Within rev-vdW-DF2, solid HfSn(OtBu)6 (molecular crystal, space group P3, 3 formula units per primitive cell) is found to have a closest intermolecular Sn···C contact of 4.31 Å.